{"formula": "(3 1 -1)-oriented In3Te2Se2 surface", "sg": "C2/m", "xc": "r2SCAN+rVV10", "work function φ [eV]": 4.70}
{"formula": "Nb5Si3", "sg": "I4/mcm", "case": "(101) surface", "xc": "r²SCAN", "work function φ [eV]": 3.91}
{"formula": "(01-12)-oriented Rh3CaGe7 surface", "sg": "R-3c", "xc": "r2SCAN+rVV10", "work function φ [eV]": 3.67}
{"formula": "(0 1 0)-oriented IrLaCa2 surface", "sg": "Pnma", "xc": "r2SCAN+rVV10", "work function φ [eV]": 2.72}